Simulation summary

Mg atom dissolved interstitially in amorphous SiO2, charge +1, Fermi level at mid-gap, mean over cells' lowest sites
functional: DD-PBE0 on r2SCAN geometries
remark: not checked against measurements; a learned potential made the glass
solution energy with a gas-phase Mg atom as reference: -1.52 eV